DFT results

Formula; Symmetry; System; Theory; Remark; Result
InGaZnO4 quenched into the amorphous state at 3 K ps⁻¹; -; "O atom (neighbours Ga at 1.86 Å (which has 4 O), Ga at 1.89 Å (4 O), In at 2.17 Å (4 O); 2.4 Å from the defect) at an O vacancy (charge 0; the missing O was bonded to 2 In and 1 Ga; nearest metals In at 1.4 Å, In at 2.3 Å, Ga at 2.4 Å, In at 3.1 Å and Zn at 3.2 Å)"; r2SCAN meta-GGA; "not checked against measurements; a learned potential made the glass; with the core hole its sign may differ"; "initial-state O 1s binding-energy shift (relative to its element's mean in the defect-free film) 0.44 eV; initial-state O 1s binding-energy shift (relative to the same atom without the defect) 0.38 eV"
alpha-Al2O3; R-3c; Pd migration by the interstitial mechanism, path: the lowest for long-range travel, charge +2; GGA-PBEsol; "a change of spin could lower the barrier; the supercell may bias an open shell's anisotropy; not checked against measurements"; "slope of the migration barrier with tensile biaxial strain in the (001) plane -31 meV/%; slope of the migration barrier with tensile strain under uniaxial stress along [100] (minimum over orientations) -90 meV/%; slope of the migration barrier with tensile strain under uniaxial stress along [100] (maximum over orientations) 57 meV/%"
a-SiBCN containing 8 at.% H (Si28B24N54C8H10 cell); -; reaction Si-C + CH3OH → Si-OCH3 + H-C of one molecule with one Si-C bond, at one 1.82 Å bond picked for a low transition state, with the attacked Si bonded to 3 N and 1 C, and the leaving C to 1 B and 2 Si at angles of 106° and 133° to the bond, with the molecule beside it, before it reacts; r2SCAN+rVV10; "the glass is a bond-switching model; other bonds change too"; "Bader charge of the attacked Si 3.04 e; Bader charge of the leaving C -2.58 e; Bader charge of the molecule's O -1.20 e; Bader charge of the transferred H 0.62 e"
SiO2(101) (α-cristobalite, 4.9 single silanols/nm²); -; "band of the Hf-N stretch of N bonded to two C and Hf (mixed with the rock of CH3 bonded to N; symmetric N-C stretch of CH3 bonded to N; the higher in wavenumber of 2 such; one mode per cell) at the reacting site after the step O-H* + HfCp(NMe2)3 → O-Hf(C5H5)(NMe2)2* + HNMe2, cell area 1.6 nm²"; GGA-PBEsol; the product may have lower forms; mean length of the stretching bonds 2.006 Å
a 4-atom Co cluster on Si(111), with one CH3 on each top Si atom; -; lowest flat-lying form; r2SCAN+rVV10; "may include a change of the surface itself; an atom lies within the surface; the lowest form lies wholly beneath the top layer; its magnetic state differs between methods; the flat form isn't level"; "shortest distance to a surface Si atom 2.24 Å; net Bader charge on the cluster -1.01 e; adhesion energy against the free cluster frozen in this shape (positive if bound) 10.92 eV"
amorphous In-Zn mixed oxide with a molar In-to-Zn ratio of 1:1; -; "O atom (bonded to 1 In and 3 Zn; 3.73 Å from the defect) at interstitial H (charge +1; as a hydroxyl; nearest metals Zn at 2.3 Å, Zn at 2.3 Å, Zn at 2.6 Å, Zn at 2.9 Å and In at 3.0 Å)"; r2SCAN meta-GGA; "such values missed their lab check; a learned potential made the glass"; "quadrupole coupling C_Q of ¹⁷O 2.28 MHz; field-gradient asymmetry η 0.77"
β-Si3N4(0001) with 6.0 NH2 and 6.0 NH per nm²; -; "band of the bend of NH bonded to two Si (mixed with the wag of CH2 bonded to C and Si; one mode per cell) at the reacting site after the step N-H* + Si(nPr)(OMe)3 → N-Si(nPr)(OMe)2* + MeOH, 1.5 nm² cell"; rev-vdW-DF2; "not checked against measurements; the product may have lower forms"; infrared intensity (per cell, field normal to the surface) 55 km/mol
orthorhombic (Pca2_1) Hf0.5Zr0.5O2(001) ferroelectric capacitor with O-terminated RuO2(100) electrodes at zero bias; -; 8 cation planes thick, ordered alloy, rutile RuO2 strained to fit the film, abrupt single-domain model, polarization counted from cubic fluorite, with 1/2 O added and 1/2 H added for each outermost cation at its top interface, polarized toward the top interface; r2SCAN+rVV10; "not checked against measurements; sensitive to spin; sensitive to spin in the reference capacitor; the reference film became distorted at an interface"; shift of the top interface's electron barrier from the stoichiometric interface's 1.73 eV